Computed values

Crystal	Symmetry	experiment	Theory	Remark	Result
tetragonal Sc₂RuPt	No. 123	-	PET-OMat-S (machine-learned potential)	-	single-crystal elastic constant C44 54.48 GPa; νH 0.313; polycrystalline longitudinal sound velocity 4.822 km s⁻¹; transverse wave speed cT in a polycrystalline solid 2.515 km s⁻¹; elastic-constant Debye temperature TD 324.7 K
tetragonal La₂SbSe	No. 123	-	PET-OMat-S (machine-learned potential)	-	single-crystal elastic constant C44 16.72 GPa; νH 0.284; polycrystalline longitudinal sound velocity 4.005 km s⁻¹; transverse wave speed cT in a polycrystalline solid 2.200 km s⁻¹; elastic-constant Debye temperature TD 230.3 K
tetragonal CoCuAl	No. 129	-	SevenNet-0 (machine-learned potential)	-	single-crystal elastic constant C44 62.96 GPa; νH 0.366
tetragonal Ta₂NiAu	No. 99	-	SevenNet-0 (machine-learned potential)	doubtful: it relaxed to a cell whose proportions differ from the given one's by over 8%	single-crystal elastic constant C44 41.68 GPa; νH 0.439
CrSnO4	P213	-	DFT (PBEsol)	-	single-crystal elastic constant C44 19.06 GPa; νH 0.229; polycrystalline longitudinal sound velocity 3.516 km s⁻¹; transverse wave speed cT in a polycrystalline solid 2.086 km s⁻¹; elastic-constant Debye temperature TD 284.1 K
scheelite-type YVO₄	-	YVO4 (I41/amd): Poisson's ratio = 0.33 (single crystal, Nd-doped)	PET-OMAD-S (machine-learned potential)	-	single-crystal elastic constant C44 61.51 GPa; νH 0.317; polycrystalline longitudinal sound velocity 6.933 km s⁻¹; transverse wave speed cT in a polycrystalline solid 3.589 km s⁻¹; elastic-constant Debye temperature TD 528.5 K
CaZnAl	P4/nmm	-	PET-OMAD-S (machine-learned potential)	-	single-crystal elastic constant C44 22.30 GPa; νH 0.255; polycrystalline longitudinal sound velocity 4.853 km s⁻¹; transverse wave speed cT in a polycrystalline solid 2.782 km s⁻¹; elastic-constant Debye temperature TD 328.1 K
PbFCl-type LaSeF	No. 129	-	SevenNet-l3i5 (machine-learned potential)	-	single-crystal elastic constant C44 32.02 GPa; νH 0.328; polycrystalline longitudinal sound velocity 4.561 km s⁻¹; transverse wave speed cT in a polycrystalline solid 2.308 km s⁻¹; elastic-constant Debye temperature TD 279.9 K
tetragonal NaInSnO₄	No. 82	-	SevenNet-l3i5+D3(BJ) (machine-learned potential)	-	single-crystal elastic constant C44 22.43 GPa; νH 0.356; polycrystalline longitudinal sound velocity 3.689 km s⁻¹; transverse wave speed cT in a polycrystalline solid 1.744 km s⁻¹; elastic-constant Debye temperature TD 222.0 K
MgZn7SSe7	P3m1	-	PET-OMAD-S (machine-learned potential)	-	single-crystal elastic constant C44 21.00 GPa; νH 0.316; polycrystalline longitudinal sound velocity 4.431 km s⁻¹; transverse wave speed cT in a polycrystalline solid 2.299 km s⁻¹; elastic-constant Debye temperature TD 271.7 K
Ga3AlAs3Bi	R3m	-	PET-MAD-S 1.6 (machine-learned potential)	-	single-crystal elastic constant C44 32.28 GPa; νH 0.249; polycrystalline longitudinal sound velocity 4.322 km s⁻¹; transverse wave speed cT in a polycrystalline solid 2.498 km s⁻¹; elastic-constant Debye temperature TD 282.5 K
rhombohedral Sc₂InAlN₄	No. 160	-	MACE-MPA-0 (machine-learned potential)	-	single-crystal elastic constant C44 100.2 GPa; νH 0.255; polycrystalline longitudinal sound velocity 8.077 km s⁻¹; transverse wave speed cT in a polycrystalline solid 4.630 km s⁻¹; elastic-constant Debye temperature TD 685.2 K
tetragonal Ti₃NiRh₂	No. 123	-	PET-OMat-S (machine-learned potential)	-	single-crystal elastic constant C44 52.42 GPa; νH 0.383; polycrystalline longitudinal sound velocity 5.471 km s⁻¹; transverse wave speed cT in a polycrystalline solid 2.381 km s⁻¹; elastic-constant Debye temperature TD 328.4 K
rhombohedral In₅Ga₂N₇	No. 160	-	PET-OMAD-S (machine-learned potential)	-	single-crystal elastic constant C44 47.51 GPa; νH 0.320; estimated Vickers hardness (empirical correlation) 8.615 GPa; polycrystalline longitudinal sound velocity 5.666 km s⁻¹; transverse wave speed cT in a polycrystalline solid 2.915 km s⁻¹; elastic-constant Debye temperature TD 400.1 K
rhombohedral Mn₂Hg₂STe₃	No. 160	-	MACE-MPA-0 (machine-learned potential)	-	single-crystal elastic constant C44 9.80 GPa; νH 0.366; polycrystalline longitudinal sound velocity 3.040 km s⁻¹; transverse wave speed cT in a polycrystalline solid 1.396 km s⁻¹; elastic-constant Debye temperature TD 146.8 K
rhombohedral Ga₃AlN₃Sb	No. 160	-	PET-OMat-S (machine-learned potential)	-	single-crystal elastic constant C44 48.16 GPa; νH 0.290; polycrystalline longitudinal sound velocity 5.739 km s⁻¹; transverse wave speed cT in a polycrystalline solid 3.122 km s⁻¹; elastic-constant Debye temperature TD 417.9 K
cubic CaLaCoGa	No. 216	-	HSEsol	not the ground state	single-crystal elastic constant C44 39.08 GPa; maximum local spin moment 1.985 μ_B; νH 0.247; polycrystalline longitudinal sound velocity 4.110 km s⁻¹; transverse wave speed cT in a polycrystalline solid 2.382 km s⁻¹; elastic-constant Debye temperature TD 271.6 K
tetragonal Mo₂RhNi	No. 123	-	PET-OMat-S (machine-learned potential)	-	single-crystal elastic constant C44 156.5 GPa; νH 0.309; polycrystalline longitudinal sound velocity 6.065 km s⁻¹; transverse wave speed cT in a polycrystalline solid 3.188 km s⁻¹; elastic-constant Debye temperature TD 440.9 K
rhombohedral Y₂Au₃Si	No. 166	-	PET-OMat-S (machine-learned potential)	-	single-crystal elastic constant C44 33.83 GPa; νH 0.339; polycrystalline longitudinal sound velocity 3.659 km s⁻¹; transverse wave speed cT in a polycrystalline solid 1.805 km s⁻¹; elastic-constant Debye temperature TD 221.0 K
rhombohedral Sn₉Si	No. 160	-	PET-OMat-S (machine-learned potential)	-	single-crystal elastic constant C44 18.28 GPa; νH 0.266; estimated Vickers hardness (empirical correlation) 3.101 GPa; polycrystalline longitudinal sound velocity 3.519 km s⁻¹; transverse wave speed cT in a polycrystalline solid 1.988 km s⁻¹; elastic-constant Debye temperature TD 201.2 K
hexagonal Au₃Cu₂In	No. 187	-	PET-OMat-S (machine-learned potential)	-	single-crystal elastic constant C44 36.54 GPa; νH 0.418; polycrystalline longitudinal sound velocity 3.095 km s⁻¹; transverse wave speed cT in a polycrystalline solid 1.162 km s⁻¹; elastic-constant Debye temperature TD 152.6 K
rhombohedral GaAlN₂	No. 160	-	PET-OMAD-S (machine-learned potential)	-	single-crystal elastic constant C44 92.86 GPa; νH 0.261; estimated Vickers hardness (empirical correlation) 16.11 GPa; polycrystalline longitudinal sound velocity 8.349 km s⁻¹; transverse wave speed cT in a polycrystalline solid 4.748 km s⁻¹; elastic-constant Debye temperature TD 707.9 K
YCu2GeSi	I4mm	-	PET-OMat-S (machine-learned potential)	-	single-crystal elastic constant C44 70.92 GPa; νH 0.263; polycrystalline longitudinal sound velocity 5.420 km s⁻¹; transverse wave speed cT in a polycrystalline solid 3.072 km s⁻¹; elastic-constant Debye temperature TD 400.8 K
hexagonal Sc₅In	No. 189	-	PET-OMat-S (machine-learned potential)	-	single-crystal elastic constant C44 32.21 GPa; νH 0.304; polycrystalline longitudinal sound velocity 4.761 km s⁻¹; transverse wave speed cT in a polycrystalline solid 2.528 km s⁻¹; elastic-constant Debye temperature TD 291.8 K
InGa5P3Sb3	P3m1	-	HSE06 hybrid DFT	-	single-crystal elastic constant C44 33.34 GPa; νH 0.252; estimated Vickers hardness (empirical correlation) 5.568 GPa; polycrystalline longitudinal sound velocity 4.709 km s⁻¹; transverse wave speed cT in a polycrystalline solid 2.713 km s⁻¹; elastic-constant Debye temperature TD 304.9 K
WMoCrC3	P-6	-	PET-OMat-S (machine-learned potential)	-	single-crystal elastic constant C44 239.5 GPa; νH 0.215; polycrystalline longitudinal sound velocity 7.946 km s⁻¹; transverse wave speed cT in a polycrystalline solid 4.788 km s⁻¹; elastic-constant Debye temperature TD 737.5 K
cubic Hf₂MoPt	No. 225	-	r2SCAN meta-GGA	-	single-crystal elastic constant C44 79.60 GPa; νH 0.297; polycrystalline longitudinal sound velocity 4.540 km s⁻¹; transverse wave speed cT in a polycrystalline solid 2.438 km s⁻¹; elastic-constant Debye temperature TD 310.9 K
tetragonal HfZr₂RuN₄	No. 139	-	PET-OMat-S (machine-learned potential)	-	single-crystal elastic constant C44 88.06 GPa; νH 0.312; polycrystalline longitudinal sound velocity 6.427 km s⁻¹; transverse wave speed cT in a polycrystalline solid 3.360 km s⁻¹; elastic-constant Debye temperature TD 494.3 K
trigonal RbLiCdF₆	No. 149	-	DFT (PBEsol)	-	single-crystal elastic constant C44 11.81 GPa; νH 0.350; polycrystalline longitudinal sound velocity 3.200 km s⁻¹; transverse wave speed cT in a polycrystalline solid 1.536 km s⁻¹; elastic-constant Debye temperature TD 200.4 K
cubic ZrPtCuSn	No. 216	-	DFT (PBEsol)	-	single-crystal elastic constant C44 59.85 GPa; νH 0.408
CaY2Ru	P4/mmm	-	PET-OMat-S (machine-learned potential)	-	single-crystal elastic constant C44 17.26 GPa; νH 0.280; polycrystalline longitudinal sound velocity 3.892 km s⁻¹; transverse wave speed cT in a polycrystalline solid 2.152 km s⁻¹; elastic-constant Debye temperature TD 234.1 K
hexagonal ScNiMg	No. 189	-	PET-OMat-S (machine-learned potential)	-	single-crystal elastic constant C44 40.72 GPa; νH 0.375; polycrystalline longitudinal sound velocity 5.136 km s⁻¹; transverse wave speed cT in a polycrystalline solid 2.297 km s⁻¹; elastic-constant Debye temperature TD 296.3 K